Computed values

crystal, space group, case, functional, remark, E_surf [J m-2], experiment
Na2MgSn(10-10) surface, "P63/mmc, hexagonal", film 13.0 angstroms in thickness, SCAN, doubtful: it includes the strain energy of another functional's geometry, 0.81, -
Hf2CO, R-3m, "(10-10) surface, 5.6 Å film", DFT-PBEsol, -, 2.78, -
Ni2InSb, Pmn21, "(100) surface, 7.6 Å film", PET-OMat-S (machine-learned potential), -, 1.03, -
GaAl2Sb3(11-20) surface, "P3m1, trigonal", film 8.8 angstroms in thickness, LAK, doubtful: it includes the strain energy of another functional's geometry, 0.62, -
ferroelectric lithium niobate(11-20) surface, "R3c, rhombohedral", film 7.8 angstroms in thickness, DFT-r2SCAN, doubtful: it includes the strain energy of another functional's geometry, 1.29, -
rutile titanium dioxide(001) surface, -, film 7.4 angstroms in thickness, SevenNet-l3i5 (machine-learned potential), -, 1.51, "TiO2 (rutile, P42/mnm): mean surface energy 2.2 J/m² (anhydrous surface)"
MgS, P63mc, "(10-10) surface, 10.4 Å film", DFT-r2SCAN, doubtful: it includes the strain energy of another functional's geometry, 0.76, -
CsCl-type nickel monoaluminide(110) surface, -, film 14.2 angstroms in thickness, EAM (force field), -, 1.89, -
L10 NiPt(110) surface, -, film 9.6 angstroms in thickness, DFT (LDA), doubtful: it includes the strain energy of another functional's geometry, 2.65, -
C11b Hf2Cu(001) surface, -, film 5.5 angstroms in thickness, PET-OMAD-S (machine-learned potential), -, 2.36, -
HfWO4, Pmmm, "(010) surface, 10.3 Å film", MACE-MPA-0 (machine-learned potential), -, 0.99, -
galena (lead sulfide), "Fm-3m, cubic", "(110) surface, film 14.6 angstroms in thickness", DFT-PBEsol, -, 0.51, -
L12 Pt3Ni(111) surface, -, film 6.7 angstroms in thickness, DFT-PBE, not the ground state, 1.63, -
Pt2Mo-type VNi2, Immm, "(010) surface, 8.8 Å film", DFT-r2SCAN, doubtful: it includes the strain energy of another functional's geometry, 3.18, -
epsilon-dititanium nitride(001) surface, -, film 4.5 angstroms in thickness, DFT (LDA), doubtful: it includes the strain energy of another functional's geometry, 3.07, -
CaMgSi, P-6m2, "(11-20) surface, 4.6 Å film", DFT-PBEsol, -, 0.84, -
CrF3, R-3c, "(10-10) surface, 7.1 Å film", PET-OMat-S (machine-learned potential), -, 1.13, -
VMoN2(10-10) surface, "P-3m1, trigonal", film 9.6 angstroms in thickness, PET-OMAD-S (machine-learned potential), -, 2.03, -
β-Ge3N4, P63/m, "(0001) surface, 7.8 Å film", PET-MAD-S 1.6 (machine-learned potential), -, 2.27, -
mercury sulfide (HgS), "P63mc, hexagonal", "(10-10) surface, film 3.7 angstroms in thickness", PET-OMAD-S (machine-learned potential), -, 0.18, -
MgAl(001) surface, "Fd-3m, cubic", film 10.6 angstroms in thickness, PET-MAD-S 1.6 (machine-learned potential), -, 0.90, -
zinc-blende ZnS, F-43m, "(110) surface, 11.4 Å film", DFT-PBEsol, -, 0.53, -
NiAs-type chromium monotelluride(11-20) surface, "P63/mmc, hexagonal", film 6.1 angstroms in thickness, DFT-r2SCAN, doubtful: it includes the strain energy of another functional's geometry, 0.52, -
Ni3Fe(100) surface, "I4/mmm, tetragonal", film 5.3 angstroms in thickness, PET-OMat-S (machine-learned potential), -, 2.47, -
ordered W0.5Mo0.5(100) surface, "Cmmm, orthorhombic", film 11.1 angstroms in thickness, EAM (force field), -, 2.77, -
ScInAlN3(11-20) surface, "P3m1, trigonal", film 4.7 angstroms in thickness, DFT-PBEsol, -, 2.48, -
HfNbC2(110) surface, "P4/mmm, tetragonal", film 4.6 angstroms in thickness, DFT-PBE, -, 1.68, -
Ta2O5, Cmmm, "(010) surface, 6.6 Å film", PET-OMAD-S (machine-learned potential), -, 0.78, -
CoNiSi2(001) surface, "P21, monoclinic", film 13.3 angstroms in thickness, DFT-PBEsol, -, 1.50, -
Hf3C2N(001) surface, "I4/mmm, tetragonal", film 13.7 angstroms in thickness, DFT-PBE, doubtful: it includes the strain energy of another functional's geometry, 1.79, -
CaTi2O5(010) surface, "Pmmn, orthorhombic", film 17.6 angstroms in thickness, MACE-MPA-0 (machine-learned potential), -, 0.63, -
TaTiRu2(110) surface, "P4/mmm, tetragonal", film 4.3 angstroms in thickness, PW91, doubtful: it includes the strain energy of another functional's geometry, 2.12, -